α-alumina in #167, Ga_Al-V_Al associate, charge -1, spin 1, about C1 symmetry, nucleus: Al with 6 O at 1.83 to 1.96 Å, 1.87 Å from the atom with the most spin by hybrid DFT (HSE06) (remark: the isotropic part lacks core polarization) => smallest-magnitude principal value of the ²⁷Al hyperfine tensor -11.0 MHz, ²⁷Al principal hyperfine constant A_ii (middle in magnitude) -12.6 MHz, largest-magnitude principal component of A(²⁷Al) -13.1 MHz